{"formula": "gas-phase formation of TiH3Cl and SiH3Cl from TiH2Cl2 and SiH4 via ligand exchange", "xc": "ωB97X-D3(BJ)", "Ti-H distance (new bond in the first product) [Å]": 1.68, "Ti-H Mayer bond order (new bond in the first product)": 0.97, "Hirshfeld charge on the Ti in the first product [e]": 0.52, "Si-Cl distance (new bond in the second product) [Å]": 2.05, "Si-Cl Mayer bond order (new bond in the second product)": 1.13, "Hirshfeld charge on the Si in the second product [e]": 0.34}